Calculated properties

We ran r2SCAN+rVV10 on the reaction Si-N + CH3OH → Si-OCH3 + H-N of one molecule with one Si-N bond in amorphous SiOCN network in which 11% of the atoms are hydrogen (simulation cell Si40O40N18C10H14) (at one 1.72 Å bond picked as typical, with the attacked Si bonded to 2 O and 2 N, and the leaving N to 3 Si at angles of 122° and 127° to the bond, in the product) (remark: the glass is a bond-switching model; other bonds change too; the attacked bond doesn't fully break) and found that its Si–N distance (attacked atom to leaving atom) is 1.89 angstrom, its separation between the Si under attack and the incoming molecule's O is 1.75 angstrom, its distance between the attacking molecule's oxygen and the transferring hydrogen is 3.46 angstrom and its interatomic distance between the departing N and the migrating H is 1.04 angstrom.
We ran r2SCAN+rVV10 on the reaction Si-N + CH3OH → Si-OCH3 + H-N of one molecule with one Si-N bond in amorphous SiBCN with 8% H (modelled as Si28B24N54C8H10) (at one 1.84 Å bond picked for a low transition state and for a low product, with the attacked Si bonded to 4 N, and the leaving N to 3 Si at angles of 108° and 129° to the bond, with the molecule beside it, before it reacts) (remark: the glass is a bond-switching model) and found that its Si–N distance (attacked atom to leaving atom) is 1.88 angstrom, its separation between the Si under attack and the incoming molecule's O is 1.98 angstrom, its distance between the attacking molecule's oxygen and the transferring hydrogen is 0.97 angstrom and its interatomic distance between the departing N and the migrating H is 2.57 angstrom.
When the reaction Si-N + HCl → Si-Cl + H-N of one molecule with one Si-N bond in amorphous Si4O5N2 (at one 1.71 Å bond picked as typical, with the attacked Si bonded to 1 O and 3 N, and the leaving N to 3 Si at angles of 113° and 119° to the bond, with the molecule beside it, before it reacts) is calculated with r2SCAN+rVV10 (remark: a learned potential made the glass), the Si–N distance (attacked atom to leaving atom) is 1.72 angstrom, the separation between the Si under attack and the incoming molecule's Cl is 3.82 angstrom, the distance between the attacking molecule's chlorine and the transferring hydrogen is 1.31 angstrom and the interatomic distance between the departing N and the migrating H is 3.50 angstrom.